The ($\mathrm{Si_{Al}}$–$\mathrm{N_{i}}$) defect complex in 2H-AlN (q = 0, point group Cs) was studied in r²SCAN, where its bond length N-N (at the defect) equals 1.477 Å, its bond length Si-N (the shortest at the defect) equals 1.654 Å and its net spin moment equals 0 μB.